At the PET-OMat-S (machine-learned potential) level, trigonal FeCuSbAs in P3m1, no. 156 shows a ΔEf of 0.0 eV atom⁻¹.

According to LDA, NiAs-type titanium monotelluride in P6₃/mmc, no. 194 has a ΔEf of -0.7 eV atom⁻¹.

According to SevenNet-0 (machine-learned potential), an isolated sheet of ZnSiS₃ (remark: doubtful: it includes the strain energy of another functional's geometry) has a ΔEf of -0.4 eV atom⁻¹.

According to PET-MAD-S 1.6 (machine-learned potential), tetragonal Ge₃Sn in P-4m2, no. 115 has a ΔEf of 0.0 eV atom⁻¹.

According to GGA-PBEsol, monoclinic GeHf₂N₄ in Pm, no. 6 (remark: doubtful: it includes the strain energy of another functional's geometry) has a ΔEf of -1.1 eV atom⁻¹.

When Mg2Ge (Fm-3m) is measured, the formation enthalpy is -27.53 kcal/mol (298 K). According to MACE-MPA-0 (machine-learned potential), antifluorite magnesium germanide has a ΔEf of -0.3 eV atom⁻¹.

At the revPBE level, PbBiSbTe4 in I-4m2 (remark: doubtful: it includes the strain energy of another functional's geometry) shows a ΔEf of -0.1 eV atom⁻¹.

According to r²SCAN, monoclinic PtRu₃SiGe₃ in Pm, no. 6 (remark: doubtful: it includes the strain energy of another functional's geometry) has a ΔEf of -0.4 eV atom⁻¹.

According to r²SCAN, trigonal W₃CrFe₈ in P3m1, no. 156 (remark: doubtful: it includes the strain energy of another functional's geometry) has a ΔEf of 0.2 eV atom⁻¹.

At the PET-MAD-S 1.6 (machine-learned potential) level, hexagonal YTaSe₂Te₂ in P-6m2, no. 187 (remark: doubtful: it includes the strain energy of another functional's geometry) shows a ΔEf of -0.9 eV atom⁻¹.

According to r²SCAN, TaW in R-3m (remark: doubtful: it includes the strain energy of another functional's geometry) has a ΔEf of 0.4 eV atom⁻¹.

At the SevenNet-0 (machine-learned potential) level, hexagonal LaHgGa in P-6m2, no. 187 shows a ΔEf of -0.6 eV atom⁻¹.

According to PET-OMat-S (machine-learned potential), hexagonal GaCN₂ in P6₃/mmc, no. 194 has a ΔEf of 0.1 eV atom⁻¹.

According to SevenNet-l3i5 (machine-learned potential), rhombohedral Li₂SbAsO₆ in R-3, no. 148 (R-3 atomic arrangement with 100% mixed pairs) has a ΔEf of -1.6 eV atom⁻¹.

According to PET-MAD-S 1.6 (machine-learned potential), rhombohedral Li₄AgCuAs₂ in R3m, no. 160 has a ΔEf of -0.5 eV atom⁻¹.

According to PBE+D3(BJ), tetragonal Cs₂LiInI₆ in P4/mmm, no. 123 (remark: doubtful: it includes the strain energy of another functional's geometry) has a ΔEf of -1.4 eV atom⁻¹.